First-principles data

Cd$_{3}$SnSe$_{3}$Te [P3m1]; PET-OMAD-S (machine-learned potential); V/N: 31 Å³/atom
CuInSn [I4mm], at 1 GPa; DFT-PBE; V/N: 21 Å³/atom
Li2LaBiS4 [C2/m], on the lattice of Li2YBiS4; DFT-PBEsol; calculated bandgap energy: 1.8 eV
Gd$_{2}$CoGe$_{2}$ [C2/m]; PBE+U; ΔH$_{f}$: -0.7 eV per atom